SnSb2S2Te2, atomically thin sheet by revPBE (remark: doubtful) => ionization potential 4.41 eV
SnO (tin monoxide), atomically thin sheet by r²SCAN => ionization potential 5.67 eV
GaGeTe, sheet by PBE => ionization potential 5.02 eV
AuBr (gold(I) bromide), atomically thin sheet by PBEsol => ionization potential 5.88 eV
WSe2 (tungsten diselenide), atomically thin sheet by r²SCAN => ionization potential 5.34 eV
CrPSe4, atomically thin sheet by PBEsol => ionization potential 5.17 eV
CdSeMoO6, atomically thin sheet, +3% biaxial strain in its plane by WC => ionization potential 8.29 eV
Sb3GaSe4Te2, atomically thin sheet, +1.5% biaxial strain in its plane by PBE0@PBE (remark: doubtful) => ionization potential 5.69 eV
GeBi2Se4, atomically thin sheet by r²SCAN (remark: doubtful) => ionization potential 4.97 eV
ordered Hf0.5Zr0.5Se3, atomically thin sheet, +3% biaxial strain in its plane by LDA+SOC (remark: doubtful) => ionization potential 5.50 eV
BiSb3Se2Te4, atomically thin sheet, +1.6% uniaxial strain in its plane, at right angles to a shortest lattice vector by HSE06 => ionization potential 5.27 eV
PtZr2Se6, atomically thin sheet by BLYP => ionization potential 4.98 eV
ordered GaSe0.5S0.5, atomically thin sheet by HSE06 (remark: doubtful) => ionization potential 6.70 eV
MoSe2 (molybdenum diselenide), atomically thin sheet, on the lattice of MoS2 by LDA => ionization potential 5.41 eV
YTe2I2, sheet by HSE06@PBE => ionization potential 5.99 eV
GeSSe, atomically thin sheet by HSEsol (remark: doubtful: the step to a band edge, which was taken from another method's bands, may not hold here) => ionization potential 6.35 eV